Simulation summary

According to DFT (r2SCAN), amorphous ZrO2 on 4H-SiC (remark: a learned potential made the glass) has a mass density of the insulator of 5.26 g/cm3 and a gate dielectric optical permittivity ε_opt of 4.53.
At the DFT (r2SCAN) level, the 4H-SiC–Ga0.6Zr0.4O1.7 interface (remark: a learned potential made the glass) shows a mass density of the insulator of 5.08 g/cm3 and a gate dielectric optical permittivity ε_opt of 3.84.
At the DFT (r2SCAN) level, the 4H-SiC–Si0.8Sc0.2O1.63N0.18 interface (remark: a learned potential made the glass) shows a mass density of the insulator of 2.50 g/cm3 and a gate dielectric optical permittivity ε_opt of 2.56.
At the DFT (r2SCAN) level, amorphous Al1O1.09N0.27 on GaN (remark: a learned potential made the glass) shows a mass density of the insulator of 2.88 g/cm3 and a gate dielectric optical permittivity ε_opt of 2.95.
At the DFT (r2SCAN) level, the 4H-SiC–Si0.8Al0.2O1.38N0.35 interface (remark: a learned potential made the glass) shows a mass density of the insulator of 2.41 g/cm3 and a gate dielectric optical permittivity ε_opt of 2.46.
According to DFT (r2SCAN), the 4H-SiC–Al0.9Y0.1O1.09N0.27 interface (remark: a learned potential made the glass) has a mass density of the insulator of 3.22 g/cm3 and a gate dielectric optical permittivity ε_opt of 3.10.
At the DFT (r2SCAN) level, the GaN–Al2Zr2O7 interface (remark: a learned potential made the glass) shows a mass density of the insulator of 4.21 g/cm3 and a gate dielectric optical permittivity ε_opt of 3.60.
According to DFT (r2SCAN), amorphous TiO2 on GaN (remark: a learned potential made the glass) has a mass density of the insulator of 3.38 g/cm3 and a gate dielectric optical permittivity ε_opt of 4.89.
At the DFT (r2SCAN) level, amorphous Si0.6Y0.4O1.1N0.47 on 4H-SiC (remark: a learned potential made the glass) shows a mass density of the insulator of 3.66 g/cm3 and a gate dielectric optical permittivity ε_opt of 3.36.
According to DFT (r2SCAN), the GaN–P0.8Al0.2O2.3 interface (remark: a learned potential made the glass) has a mass density of the insulator of 1.95 g/cm3 and a gate dielectric optical permittivity ε_opt of 1.97.
At the DFT (r2SCAN) level, the 4H-SiC–Al2Si2O7 interface (remark: a learned potential made the glass) shows a mass density of the insulator of 2.38 g/cm3 and a gate dielectric optical permittivity ε_opt of 2.26.
At the DFT (r2SCAN) level, the 4H-SiC–Al0.9Y0.1O1.5 interface (remark: a learned potential made the glass) shows a mass density of the insulator of 3.18 g/cm3 and a gate dielectric optical permittivity ε_opt of 2.76.
According to DFT (r2SCAN), the 4H-SiC–MgZrO3 interface (remark: a learned potential made the glass) has a mass density of the insulator of 4.39 g/cm3 and a gate dielectric optical permittivity ε_opt of 3.79.
At the DFT (r2SCAN) level, the 4H-SiC–ZrxSi1−xO2 (x = 0.6) interface (remark: a learned potential made the glass) shows a mass density of the insulator of 3.83 g/cm3 and a gate dielectric optical permittivity ε_opt of 3.32.
According to DFT (r2SCAN), the 4H-SiC–Zr0.6Al0.4O1.8 interface (remark: a learned potential made the glass) has a mass density of the insulator of 4.51 g/cm3 and a gate dielectric optical permittivity ε_opt of 3.83.
At the DFT (r2SCAN) level, the GaN–Al0.5Si0.5N1.17 interface (remark: a learned potential made the glass) shows a mass density of the insulator of 2.80 g/cm3 and a gate dielectric optical permittivity ε_opt of 3.96.
According to DFT (r2SCAN), the 4H-SiC–CaTiO3 interface (remark: a learned potential made the glass) has a mass density of the insulator of 3.19 g/cm3 and a gate dielectric optical permittivity ε_opt of 3.72.
At the DFT (r2SCAN) level, amorphous B2Ti2O7 on GaN (remark: a learned potential made the glass) shows a mass density of the insulator of 2.40 g/cm3 and a gate dielectric optical permittivity ε_opt of 3.13.